Computed values

When ScSbSe3 (P21/m) is calculated with BEEF-vdW, the hole mass (harmonic mean over directions) is 0.844 m_e.

When a two-dimensional structure of HfPt2S6 (R-3) (3 ML) is calculated with vdW-DF3-opt1, the hole mass (harmonic mean over directions) is 0.839 m_e.

We ran r2SCAN+D3(BJ) on BaBiSbB2O7 (R3) and found that its hole mass (harmonic mean over directions) is 1.226 m_e.

We ran r²SCAN on TlGeSbBr6 (P312) and found that its hole mass (harmonic mean over directions) is 0.555 m_e.

We ran HSE06 on MgHgGePbP4 (I-4) and found that its hole mass (harmonic mean over directions) is 0.155 m_e and its energy of mixing from Hg2GePbP4 and Mg2GePbP4 in the I-4 structure is -1.369 meV/atom.

We ran TASK on MnPt2O6 (P-31m) and found that its hole mass (harmonic mean over directions) is 2.325 m_e and its largest spin moment on one atom is 3.283 μB.

We ran LDA on a two-dimensional structure of MgSn4ZnO6 (Cm) (2 ML) and found that its hole mass (harmonic mean over directions) is 1.825 m_e.

When Bi5SbS9 (Cm) is calculated with r2SCAN+D3(BJ), the hole mass (harmonic mean over directions) is 0.832 m_e.

We ran rev-vdW-DF2 on a two-dimensional structure of BiSb3SeTe5 (Cm) (1L) (remark: doubtful) and found that its hole mass (harmonic mean over directions) is 0.274 m_e.

We ran SOGGA on ScNbCo2Sb2 (Pmn21) (remark: doubtful) and found that its hole mass (harmonic mean over directions) is 1.164 m_e.

When Cu2HgSiS4 (I-42m) is calculated with PBEsol, the hole mass (harmonic mean over directions) is 0.332 m_e.

We ran EV93 on CsMgKTe2 (C2/m) (remark: doubtful) and found that its hole mass (harmonic mean over directions) is 1.496 m_e.

When TaNbSnO6 (C2) is calculated with r2SCAN+D3(BJ), the hole mass (harmonic mean over directions) is 1.041 m_e and the energy of mixing from Ta2SnO6 and Nb2SnO6 in the C2/c structure is 0.550 meV/atom.

We ran TM on ScCuSnS3 (Cmc21) and found that its hole mass (harmonic mean over directions) is 1.274 m_e.

We ran r2SCAN+SOC on K3F2Br (Immm) (remark: doubtful) and found that its hole mass (harmonic mean over directions) is 1.711 m_e.

When Sr4Pb4S4Te3Se (R3m) is calculated with r²SCAN, the hole mass (harmonic mean over directions) is 0.492 m_e and the energy of mixing from SrPbSSe and SrPbSTe in the R3m structure is 9.099 meV/atom.